DFT results

We ran DFT (LDA) on the indium aluminum antimonide InAl$_{4}$Sb$_{5}$ [Imm2, No. 44] and found that its volume is 29.3 Å³ per atom.
When Ag2CdZrO4 [I-4] is calculated with DD-r2SCANH, the calculated smallest direct gap is 2.486 eV.
When KSeO2F [P21/m] (+1.6% uniaxial strain along [100]) is calculated with DFT-r2SCAN (remark: without LO-TO splitting), the highest zone-center phonon frequency is 908 cm⁻¹.
When C$_{3}$MoSi$_{2}$ [I$\bar{4}$m2, No. 119] is calculated with PET-OMAD-S (machine-learned potential), the bulk modulus is 212 GPa.